Computed values

According to MACE-MPA-0 (machine-learned potential), ordered Cd0.25Hg0.5Zn0.25Te0.75S0.25 (Pm) has a mean atomic volume of 32.5 Å³ per atom.

According to PET-OMAD-S (machine-learned potential), ordered Zn0.5Hg0.5S (Pmn21) (-1.5% biaxial strain parallel to (001)) has a mean atomic volume of 23.0 Å³ per atom.

At the MACE-MPA-0 (machine-learned potential) level, CuFe (Cmmm) shows a mean atomic volume of 12.0 Å³ per atom.

According to optB88-vdW, Sr2SnPbSi (Pm) (+1.2% biaxial strain in the (010) plane) has a mean atomic volume of 32.8 Å³ per atom.